{"formula": "Na3KH4S4", "sg": "P1", "xc": "PBEsol", "median optical transition energy [eV]": 7.466, "mixing enthalpy with respect to Pmc21 KHS and Pmc21 NaHS [meV/atom]": 4.626}
{"formula": "RuTiGe", "sg": "Pnma", "case": "Ge_Ti⁰, 24-atom supercell, elemental reference states", "xc": "HSE06", "remark": "doubtful: it includes the strain energy of another functional's geometry", "formation enthalpy [eV]": 2.66}
{"formula": "In6Pt2PrLaMg2", "sg": "Pmm2", "xc": "PBEsol+SOC", "density of electronic states g(E) within roughly 0.4 eV on either side of the Fermi level [states/eV per atom]": 0.723, "maximum local spin moment [μB]": 2.087, "maximum absolute m_orb over all atomic sites [μB]": 1.489}
{"formula": "VNbO5", "sg": "Pnma", "case": "P_O (site 4 of 4), 1/20 substitution", "xc": "r2SCAN", "substitution energy E_sub [eV]": 5.45}
{"formula": "TaNb5W2", "sg": "I4/mmm", "case": "(100) surface, 6.9 Å film", "xc": "r2SCAN", "specific surface energy [J/m²]": 2.61}
{"formula": "Mo6AgSe8", "sg": "R-3", "case": "neutral Se vacancy (next to 1 Ag and 3 Mo), 30-atom cell", "xc": "PBEsol", "density of electronic states g(E) within roughly 0.4 eV on either side of the Fermi level [states/eV per atom]": 0.624}
{"formula": "PdRh4Sr2Sb3", "sg": "P-4m2", "case": "V_Sr⁰, calculated in a cell of 30 atoms", "xc": "r2SCAN", "density of electronic states g(E) within roughly 0.4 eV on either side of the Fermi level [states/eV per atom]": 0.685}
{"formula": "SnInI3", "sg": "R-3", "xc": "SCAN", "m_h* (harmonic average over directions) [m₀]": 0.463}
{"formula": "Zn2Hg2CdTe5", "sg": "C2", "case": "(100) facet, slab thickness = 5.0 Å", "xc": "r2SCAN", "electron affinity [eV]": 3.20}
{"formula": "ZnAgAu2", "sg": "R-3m", "case": "(11-20) facet, slab thickness = 13.1 Å", "xc": "vdW-DF-cx", "remark": "doubtful: it includes the strain energy of another functional's geometry", "specific surface energy [J/m²]": 1.54}
{"formula": "Sc6GeTe5", "sg": "C2/m", "xc": "PBEsol", "density of electronic states g(E) within roughly 0.4 eV on either side of the Fermi level [states/eV per atom]": 0.556}
{"formula": "Sr2PdZn", "sg": "R3m", "case": "(11-20) surface, 8.8 Å film", "xc": "vdW-DF3-opt2", "electron work function [eV]": 3.11}